zinc-blende aluminum phosphide / RPBE+D4 / mean electronic relative permittivity: 7.926 / long-wavelength refractive index (mean over directions): 2.815 / birefringence (extraordinary less ordinary index): 0.000 [experiment: electronic permittivity 7.6 (cubic), refractive index 3 (zincblende, at 500 nm)]
Ta6AlSiC4 [P-6m2] / MACE-MPA-0 (machine-learned potential) / shear modulus (Hill average): 142.9 GPa / Young's modulus (Hill average): 363.3 GPa / elastic constant C11: 448.4 GPa / elastic constant C12: 164.2 GPa / elastic constant C13: 192.8 GPa / elastic constant C33: 385.3 GPa
ScCuF4 [R-3m] / PW91 (remark: doubtful: it includes the strain energy of another functional's geometry) / energy of formation: -2.8 eV per atom
NbSiC2 [R3m], Pm ordering, 50% unlike pairs / DFT-PBEsol / density of states within about 0.4 eV of the Fermi level: 0.414 states/eV per atom
SbO2F [P4/mmm] / LDA (VWN) / density of states within about 0.2 eV of the Fermi level: 0.126 states/eV per atom
ordered ScIn0.5Ga0.5O3 [P-3m1], -1.5% uniaxial deformation along [0001] / DFT-PBE / lowest optical phonon at the zone centre (negative if imaginary): 64.75 cm⁻¹ / mean electronic relative permittivity: 4.800 / long-wavelength refractive index (mean over directions): 2.191
TaGa [P4/mmm] / DFT (LDA) / calculated band gap: 0.0 eV
wurtzite CdSe [P63mc], +2% uniaxial strain along [0001] / DFT-PBE / calculated band gap: 0.5 eV [experiment: unstrained CdSe (P63mc): band gap 1.8 eV (295 K)]
Ba4AlFeNb2O12 [Amm2], uniaxially strained by +4.5% along [010], zero transverse strain / DFT-HSE06 / calculated band gap: 2.1 eV
ordered In0.5Ga0.5S0.25Se0.75 [P3m1], uniaxially strained by -3% along [11-20], zero transverse strain / PBEsol+D3 / energy relative to the unstrained cell: 6.011 meV/atom / uniaxial stress, positive in tension: -2.618 GPa
WO3 [Cmcm], +3% shear strain between [001] and [100] / DFT-PBE / mean distance to the nearest neighbour: 1.823 Å / shortest distance from O to its first shell of neighbours: 1.794 Å / longest distance from O to its first shell of neighbours: 1.911 Å
MgCdZn2O4 [C2], C2 order / MACE-MPA-0 (machine-learned potential) / bulk modulus: 97 GPa